At the r²SCAN level, interstitial Pt in alpha-Al2O3 (R-3c) (charge +4) (remark: such values missed their lab check, which had only other elements; metastable, as the same atoms form a lower defect) shows an initial-state Al 2p binding-energy shift from the perfect crystal (mean over 2 atoms 2.4 Å from the defect's centre) of 2.16 eV and an initial-state Al 2p binding-energy shift from the perfect crystal (mean over 6 atoms 2.9 Å from the defect's centre) of 1.71 eV.

According to r²SCAN, Ge on Al's site next to O on N's site in wurtzite AlN (P63mc) (charge -2) (remark: such values missed their lab check, which had only other elements) has an initial-state Al 2p binding-energy shift from the perfect crystal (mean over 2 atoms 2.3 Å from the defect's centre) of -0.36 eV, an initial-state Al 2p binding-energy shift from the perfect crystal (one atom 2.4 Å from the defect's centre) of -0.48 eV, an initial-state Al 2p binding-energy shift from the perfect crystal (mean over 2 atoms 3.8 Å from the defect's centre) of -0.96 eV and an initial-state Al 2p binding-energy shift from the perfect crystal (mean over 2 atoms 3.9 Å from the defect's centre) of -1.02 eV.